* H$_2$SO$_4$-mediated Si–O bond scission in the SiO$_2$ model cluster SiF$_3$-OSi(OH)$_3$ in water, 3 further explicit waters, etchant at 1 mol/L, its parts already together, associative path: ωB97M-V/SMD//B3LYP-D4 (remark: this method missed its lab check; no saddle was found, so a constrained structure stands in for it) electronic energy of TS1 (Si–O bond formation) relative to the isolated reactants -35.4 kJ mol⁻¹
* Ti(OH)$_3$-NH$_2$ + HF$_2$⁻ reaction in water (Ti–N cleavage, cluster model of an oxidized Ti nitride surface), 3 further explicit waters, etchant at 1 mol/L, a path on which the metal first binds the new group: LC-ωPBE-D3(BJ)/SMD//B3LYP-D4 (remark: this method missed its lab check; includes the metal's uptake of water; the metal may hold too few waters) Gibbs free energy of the reactant complex relative to the separated reactants at 25 °C 5.9 kJ mol⁻¹, relative Gibbs energy of TS1 (Ti-F formation, 25 °C, separated reactants taken as zero) 12.4 kJ mol⁻¹, free energy of intermediate 1 (bond not yet cleaved, new ligand other than water bound to the metal) at 25 °C with respect to the separated reactants -30.5 kJ mol⁻¹, ΔG(separated reactants → transition state 2) for forming the Ti–F bond at 25 °C -11.5 kJ mol⁻¹, ΔG(IM2) relative to isolated reactants (bond unbroken, new metal-bound group other than H₂O, T = 25 °C) -56.0 kJ mol⁻¹, Gibbs free energy of TS3 (Ti-N bond cleavage) relative to the separated reactants at 25 °C -29.2 kJ mol⁻¹
* N occupying the oxygen site in underdense a-InGaZnO$_4$ (ρ = 5.24 g cm⁻³), at an O site originally bonded to Ga at 1.86 Å, Ga at 1.90 Å, Zn at 2.03 Å, Zn at 2.27 Å, Fermi level at the conduction band minimum, against ½N2 and ½O2: HISS (remark: a learned potential made the glass; not checked against measurements, and a related check on crystals missed; one site in one model) E$_{form}$, charge state -1 3.13 eV
* diamond cubic elemental silicon (space group Fd-3m), calcium interstitial defect, net spin 1 μB at charge +1 and 2 μB at charge 0: DFT-HSE06 (remark: the spin is unsure; depends on the cell's size) total mass-weighted distortion ΔQ (+1/0) 0.43 amu^½ Å, maximum displacement of any atom between the q = +1 and q = 0 geometries 0.04 Å
* bare W(110), reaction [C4H10O3P]* + Mo(PhEt)2 → [C4H10O3P]Mo(PhEt)* + PhEt (Mo(PhEt)2 = bis(ethylbenzene)molybdenum) at a full inhibitor layer of butylphosphonic acid (bound by BuPO3H2 → PC4H10O3* + ½ H2; 5.4 per nm²), less one molecule per cell,, 1.48 nm² cell, gas at 10 Pa: transition-state theory on r2SCAN+rVV10 (remark: not checked against measurements; from a constrained structure, not a true saddle; the reference layer relaxed to a lower form; with estimated vibrations) log₁₀ of the net reaction rate per surface site (s⁻¹) at 150 °C, side reactions ignored -33.2, log₁₀ of the net reaction rate per surface site (s⁻¹) at 250 °C, side reactions ignored -27.5, log₁₀ of the net reaction rate per surface site (s⁻¹) at 350 °C, side reactions ignored -23.5
* exchange reaction MoO$_2$Br$_2$(g) + SiH$_3$N(CH$_3$)$_2$(g) → MoO$_2$(N(CH$_3$)$_2$)Br(g) + SiH$_3$Br(g): ωB97X-D3(BJ) singlet TS entropy relative to isolated reactants (T = 298 K, p = 1 bar) -199.4 J/(mol K), zero-point energy correction to the activation enthalpy from separated reactants (singlet pathway) 5.9 kJ mol⁻¹
* non-crystalline In-Ga oxide of metal composition In:Ga = 1:1, 108 O atoms, defect-free, quenched sample 3: LAK on r2SCAN geometries (remark: such values missed their lab check; a learned potential made the glass) mean absolute ¹⁷O quadrupolar coupling constant C_Q over all sites 3.92 MHz, mean absolute ¹⁷O quadrupolar coupling constant C_Q over the 73 sites coordinated by 3 metal atoms 4.67 MHz, mean absolute ¹⁷O quadrupolar coupling constant C_Q over the 34 sites coordinated by 4 metal atoms 2.37 MHz
* PtF2 adsorbed on Si-terminated PtSi(011) (axes b < a < c): rev-vdW-DF2 (remark: some starts fell apart, so it may be short-lived) d(Pt_ads–Si_surf), shortest 2.35 Å, shortest bond between an Pt atom of the adsorbate and an Pt atom of the surface 3.02 Å, r$_{max}$(Pt–F), adsorbate-internal bonds 1.99 Å
* S-doped (11-21)[1-100] symmetric tilt GB in hcp Ru, substituting for Ru 2.8 Å from the boundary plane, one solute atom per 0.84 nm²: DFT-r2SCAN (remark: this method missed its lab check) energy of the segregated solute minus that of the solute on a substitutional site in bulk Ru -0.23 eV
* gas-phase ion-pair formation e⁻ + InH2(NHMe) → InH(NHMe)⁺ + H⁻ + e⁻: ωB97M-V//ωB97X-D3(BJ) (remark: not checked against measurements) thermochemical threshold E$_{th}$(0 K) 8.85 eV
* amorphous In-Ga-Zn oxide (In:Ga:Zn = 3:1:2), In atom (neighbours O at 2.11, 2.14, 2.15, 2.22, 2.31 and 2.44 Å; nearest metal Ga at 3.03 Å; 2.78 Å from the defect) at interstitial H (charge +1; as a hydroxyl; nearest metals In at 2.6 Å, In at 2.7 Å, In at 2.8 Å, Ga at 2.8 Å and In at 2.9 Å): r2SCAN ΔSCF (remark: not checked against measurements; a learned potential made the glass; without the cell's charged background, about 0.2 eV higher per unit of positive charge) E$_B$(In 3d) − ⟨E$_B$(In 3d, defect-free film)⟩ 0.33 eV
* Mo–Sn pair (neutral atoms, isolated), lowest electronic state found, relative to the separate atoms: scalar-relativistic CCSD(T) (remark: not checked against measurements) interaction potential at an internuclear distance of 1.6 Å 20.49 eV, interaction potential at an internuclear distance of 1.8 Å 7.715 eV, interaction potential at an internuclear distance of 2 Å 2.078 eV, interaction potential at an internuclear distance of 2.2 Å -0.213 eV, interaction potential at an internuclear distance of 2.4 Å -1.087 eV
* 4H-carborundum, substitutional boron on the silicon site complexed with a vacant carbon site, on the hexagonal site of C and the quasi-cubic site of Si, net spin 1 μB at charge 0 and 0 μB at charge -1: DD-r2SCAN (remark: such values missed their lab check) relaxation energy in charge state 0, from the equilibrium geometry of charge state -1 0.55 eV, Huang–Rhys factor in charge state 0, starting from the geometry of charge state -1 15, effective phonon energy ħΩ in charge state 0, along the 0/-1 configuration coordinate 33 meV, relaxation energy in charge state -1, from the equilibrium geometry of charge state 0 0.40 eV, Huang–Rhys factor in charge state -1, starting from the geometry of charge state 0 9.7, effective phonon energy ħΩ in charge state -1, along the 0/-1 configuration coordinate 35 meV
* transformation of CH$_3$C(O)OOH plus GeH$_2$F(SiH$_3$) into CH$_3$COOH plus GeHF(OH)(SiH$_3$) under aqueous conditions, undissociated molecules at 1 mol/L in pure water, no explicit solvent: ωB97M-V/C-PCM//B3LYP-D4 (remark: checked against only a few measurements) free energy of reaction ΔG$_r$ (T = 25 °C) -374.1 kJ mol⁻¹
* adsorbed acac layer on Co/Si-terminated CoSi(100), 1.56 nm² cell, acac: acetylacetonate: rev-vdW-DF2 (remark: not checked against measurements) ΔE$_f$ per adsorbate at θ = 5.1 nm⁻² (ref. CH$_4$(g), H$_2$O(g), H$_2$(g)) 5.14 eV
* gaseous TeEt2: PBE0-D3(BJ) d(Te-C), centre to ligand 2.149 Å, intrinsic atomic orbital charge on the central Te 0.24 e, QTAIM charge on the central Te 0.38 e
* GeSi3 (space group P-4m2), W on Ge's site, an ordered alloy: DFT-HSE06 (remark: a charge may not be stable; this method missed its lab check) highest stable charge q 0.00 e, lowest stable charge state -1 e
* perovskite phase of LaAlO$_3$, (001) film at +2% biaxial strain, space group Imma, pseudocubic axes a ≤ b: DFT (LDA) (remark: the same calculation in r2SCAN+rVV10 missed its lab check; r2SCAN+rVV10 missed a lab check of how strain shifts anatase's soft mode) soft phonon frequency for polarization along a 154 1/cm, soft phonon frequency for polarization along b 154 1/cm, soft TO mode frequency for E ∥ c 177 1/cm, relative contribution of the soft mode to the lattice dielectric constant along a 0.48, b-axis soft-mode contribution normalized to the b-axis ionic dielectric constant 0.48, soft-mode fraction of the ionic dielectric constant along c 0.79
* electron-induced dipolar dissociation of gaseous Re(OH)$_4$ into Re(OH)$_3$⁺ and OH⁻: CCSD(T)//ωB97X-D3(BJ) (remark: not checked against measurements; a ground state's spin is unsure) thermochemical threshold E$_{th}$(0 K) 9.26 eV
* hexagonal gallium mononitride, vacant gallium site complexed with a hydrogen interstitial defect, charge -1, C1 but nearly Cs symmetry, local vibrational mode: the 2nd highest of 4, a bend or wag of H across its bond to N: DFT-r2SCAN deuterium isotopic shift Δν in the harmonic approximation (D substituted for the defect H) -261.7 1/cm, H/D wavenumber ratio in the harmonic approximation on deuteration of the defect 1.331, isotopic shift in harmonic frequency on replacing ¹⁴N with ¹⁵N at a site 1.03 Å from the defect's H -2.3 1/cm
* Si dangling bond back-bonded to one Ge, one O and one Si near the interface of HfO$_2$/SiO$_2$ on Si$_{0.75}$Ge$_{0.25}$(001) pseudomorphically strained to Si, 0.6 Å into the Si0.75Ge0.25 from interface 1, the upper (001) face of Si0.75Ge0.25 against SiO2, total charge 0, reaction: Si• + H2S → Si-SH + H: DFT-r2SCAN (remark: one path at one site in one model; the released atom ends up bonded, not free; not checked against measurements) energy change of the reaction (products minus reactants) 0.00 eV
* amorphous Si3N4 with 4.3 NH2 and 4.3 NH per nm², reaction N-H* + SiH2(NEt2)2 → N-SiH2(NEt2)* + HNEt2 (SiH2(NEt2)2 = bis(diethylamino)silane), 2.33 nm² cell: r2SCAN+rVV10 (remark: one patch of a glass that a learned potential made; the slab has a lower form) partial charge of the reacting H atom at the transition state from Bader analysis 0.47 e, partial charge of the reacting Si atom at the transition state from Bader analysis 3.00 e
* the aqueous cleavage of the B-O bond of B(OH)2-OSi(OH)3 (a cluster model of borosilicate glass) by water (helped by H3PO4), 3 further explicit waters, etchant at 1 mol/L, associative path: r2SCAN-D4/SMD//B3LYP-D4 (remark: this method missed its lab check; in ωB97M-V/SMD it lies below a neighboring minimum, so is no barrier from that side) ΔG‡ of TS2 (2 H transfers) measured from the separated reactants at 25 °C 38.5 kJ mol⁻¹, Gibbs free energy of TS3 (B-O bond cleavage) relative to the separated reactants at 25 °C 47.1 kJ mol⁻¹
* fluorinated α-Al2O3(0001), with 15.3 F per nm², ligand transfer F* + Al(CH3)3 → CH3* + AlF(CH3)2, which hands CH3 to a top Al atom (originally bonded to 3 O and 3 F), 1.37 nm² cell: rev-vdW-DF2//r2SCAN+rVV10 (remark: not checked against measurements; a surface atom is also pulled from its site) reaction energy from the separated reactants to the adsorbed products, before desorption 0.21 eV
* bare TiN(100), Al atom (bonded to 3 C, and to N of the surface) of intact adsorbed AlMe3, coverage 0.86 per nm²: r2SCAN+rVV10 min. Al-C bond distance 1.98 Å, largest bonded Al–C distance 2.02 Å, bond length between adsorbate Al and surface N 1.94 Å, Δz above the uppermost heavy atom of the adsorbate-free surface 2.0 Å
* gas-phase reaction Mo(N(CH3)2)4 + cyclo[CH2SiH2CH2SiH2] → Mo(CH2SiH2CH2SiH2N(CH3)2)(N(CH3)2)3, second reactant: a molecular model of a carbosilane ring of two Si; surface modeled: a low-k organosilicate: ωB97X-D3(BJ) net atomic charge of Mo in the product from Hirshfeld population analysis 0.62 e, Hirshfeld charge of the reaction-site Si atom in the product 0.35 e
* aqueous cleavage of the Si-O bond of SiF2-O in the ring SiF2O(SiH2O) (a cluster model of strained SiO2) by F⁻, 3 further explicit waters, etchant at 1 mol/L, associative path: ωB97M-V/SMD//B3LYP-D4 (remark: this method missed its lab check; rough, as its top isn't a saddle) activation free energy at 25 °C (largest rise from the reactants or any earlier minimum) 38.9 kJ mol⁻¹, log10(k$_{Eyring}$/s⁻¹) per bond at 25 °C with 1 mol/L etchant 6.0
* K–Hg pair (neutral atoms, isolated), lowest electronic state found, head-on collision, by centre-of-mass energy: scalar-relativistic Hartree-Fock (remark: not checked against measurements) turning-point distance for a collision energy of 1 eV 2.723 Å, turning-point distance for a collision energy of 3 eV 2.292 Å, turning-point distance for a collision energy of 10 eV 1.841 Å, turning-point distance for a collision energy of 30 eV 1.477 Å, turning-point distance for a collision energy of 100 eV 1.138 Å, turning-point distance for a collision energy of 300 eV 0.873 Å
* wurtzite aluminium nitride (space group P6$_3$mc), substitutional chromium on the aluminum site: r2SCAN with HSE06 band edges (remark: a charge may not be stable; this method missed its lab check) highest stable charge q 3 e
* wurtzite ZnO (space group P63mc), N on O's site next to a vacancy of Zn, charge +1, spin 1, about C1 symmetry, nucleus: Zn with 3 O at 1.92 to 1.94 Å and 1 N at 2.16 Å, 2.16 Å from the atom with the most spin: PBEsol on HSE06 geometries (remark: the isotropic part lacks core polarization) a$_{iso}$(⁶⁷Zn) 22.8 MHz, b(⁶⁷Zn) (hyperfine convention A∥ = a + 2b) 3.55 MHz
* the gas-phase dissociation GaMe(SiMe3) → Ga(SiMe3) + CH3: CCSD(T)//ωB97X-D3(BJ) (remark: not checked against measurements) ΔE$_{diss}$(0 K) 1.77 eV
* adsorbed Mo(N(CH$_3$)$_2$) on Mo(110): rev-vdW-DF2 (remark: this method missed its lab check) ΔE$_{form}$ (ref. Mo(s), CH$_4$(g), NH$_3$(g), H$_2$(g)) 1.78 eV